Calculated properties

cubic La4PdZn intermetallic (F-43m, #216) by r²SCAN => bare conduction-electron plasma energy Ep 1.34 eV, lowest plasmon excitation energy 10.63 eV, plasmonic figure of merit −ε′/ε″ at 633 nm 0.76, solar absorptivity of the opaque material 33 %, VLT (10 nm film) 26 %, avg. Im ε_inter for λ from 800 to 2500 nm 60
orthorhombic Hf5Rh6Au intermetallic (Immm, #71) by r²SCAN => bare conduction-electron plasma energy Ep 3.77 eV, unscreened plasma energy (minimum over polarisation directions) 2.90 eV, lowest plasmon excitation energy 11.66 eV, solar absorptivity of the opaque material 48 %, VLT (10 nm film) 32 %, hyperbolic window width 0.00 eV